Simulation summary

According to r²SCAN+U, KFeSi2O6 (P1) has a largest atomic magnetic moment of 3.74 μB, a magnetic polarization J of 0.00 T and an E(lowest non-FM order) − E(FM) of -111.9 meV per magnetic atom. According to r2SCAN, KNaFeO(PO4) (Pbcn) has an E_form of -2.21 eV per atom. According to r2SCAN, CoBeAs (Pnma) has a D_calc of 6.92 g/cm^3, an energy of cohesion of 3.78 eV per atom and a total density of states (TDOS) at E_F of 0.374 per eV per atom. According to r²SCAN+U, KNiCoF₆ (Cccm, orthorhombic) has a net spin moment of 0.00 Bohr magnetons per atom.